Formula	Symmetry	System	Theory	Net spin moment of the cell [μB]	Largest spin moment on one atom [μB]
ZnTe	F-43m	Zr substituting for Zn, 1 in 16	r²SCAN+D3(BJ)-ATM	2	1.178